With r²SCAN, we obtain for HfZrAuN [Cmcm] an interband ε2 (3 eV) of 12 and an interband ε2 (5 eV) of 8.5.

With r²SCAN, we obtain for WPt<sub>2</sub>Au [P4/mmm] an interband ε2 (3 eV) of 18 and an interband ε2 (5 eV) of 9.7.